1. bare TiN(100) surface, reaction [C6H5O3P]H* + MoCl5 → [C6H5O3P]MoCl4* + HCl at a full inhibitor layer of phenylphosphonic acid (bound by PhPO3H2 → PC6H6O3* + ½ H2; 4.5 per nm²), less one molecule per cell,, 1.78 nm² surface unit cell: rev-vdW-DF2//r2SCAN+rVV10 (remark: not checked against measurements; an unconfirmed saddle) ETS relative to the separated reactants 0.66 eV
2. non-crystalline HfO2 with 6.7 surface OH groups per square nanometer, reaction SiH3Cl → SiH3* + Cl*, 1.19 nm² slab cell, gas phase at 10 Pa: transition-state theory on HSE06-D3(BJ)//r2SCAN+rVV10 (remark: r2SCAN+rVV10 missed its lab check on sticking probabilities; a lower path may exist; an adduct forms first, over the path's highest saddle; one patch of a glass that a learned potential made) Arrhenius activation energy Ea with the adsorbed state as initial state, T = 250 °C 0.04 eV, log10(k/s⁻¹) from the adsorbed state at 250 °C 12.0, log10 of forward reaction events per site per second at 250 °C, disregarding the reverse reaction 4.2
3. methylated amorphous SiO2 (a model of SiOCH), with 2.8 Si-CH3 and 1.4 OH per nm², carrying the product of O-H* + Mo(cht)(CO)3 → O-Mo(CO)3(cht·H)*, reaction Mo(CO)3(cht·H)* + H2 → MoH(CO)3(cht·H)* + H* (with that H on an atom that held the fragment), 1.45 nm² cell: r2SCAN+rVV10 (remark: not checked against measurements; a higher saddle may lie on the way; one patch of a glass that a learned potential made; the precursor's own reaction is doubtful; the slab may have a lower form) ETS − EIS, with the adsorbed state as initial state (IS) 1.04 eV, ETS relative to the separated reactants 0.97 eV